DFT results

Crystal & Space group & System & Method & Remark & Result \\
\hline
Nb$_4$VC$_2$N$_3$ & #187 & - & PBEsol & - & cell volume per atom 10.5 Å³ per atom \\
TaFePtPd & #119 & -1% biaxial strain in the (001) plane & EAM (force field) & doubtful: it relaxed to a cell whose proportions differ from the given one's by over 8% & cell volume per atom 14.5 Å³ per atom \\
Ge$_2$STe & #122 & - & PET-OMAD-S (machine-learned potential) & - & cell volume per atom 24.5 Å³ per atom \\
CsScO$_2$ & #129 & - & r2SCAN & without LO-TO splitting & highest phonon wavenumber at q = 0 (without LO–TO splitting) 767 1/cm \\
Rb$_2$GeCl$_2$Br$_4$ & #12 & - & r2SCAN & - & formation energy from the elements -1.45 eV atom⁻¹ \\
Co$_2$CuAl & #225 & - & RPA@PBEsol & doubtful: it includes the strain energy of another functional's geometry & formation energy from the elements -0.08 eV atom⁻¹ \\
Zn$_2$WMoN$_4$ & #187 & - & PBEsol & - & formation energy from the elements -0.43 eV atom⁻¹ \\
Mg2SeTe & P3m1 & - & r2SCAN & - & lowest zone-center optical phonon frequency (negative if imaginary) 51.10 1/cm; mean phonon thermal conductivity κ$_{ph}$ at a temperature of 300 K 12.65 W m⁻¹ K⁻¹; 300 K lattice thermal conductivity (LTC) transverse to the c axis 13.44 W m⁻¹ K⁻¹; c-axis lattice thermal conductivity at 300 K 11.07 W m⁻¹ K⁻¹; Tr(κ$_L$)/3 at 300 K with zero isotopic mass variance 13.39 W m⁻¹ K⁻¹ \\
Mg6ZnO7 & I4/mmm & - & vdW-DF-cx & doubtful: it includes the strain energy of another functional's geometry & formation energy from the elements -2.75 eV atom⁻¹ \\
RuCu4 & I4/mmm & - & optB88-vdW & - & density of electronic states g(E) within roughly 0.2 eV on either side of the Fermi level 0.679 states/eV per atom \\
CuCdGaS$_3$ & #8 & +1.5% biaxial strain in the (001) plane & PBEsol & without LO-TO splitting & highest phonon wavenumber at q = 0 (without LO–TO splitting) 363 1/cm \\
Sc$_3$O & #182 & - & SevenNet-0 (machine-learned potential) & - & lowest zone-center optical phonon frequency (negative if imaginary) -235.6 1/cm \\